Computed values

Calculations on Ti6CoCuRh4 (I4/mmm, No. 139) with LDA (remark: doubtful: it includes the strain energy of another functional's geometry) yield an E<sub>f</sub> of -0.57 eV/atom.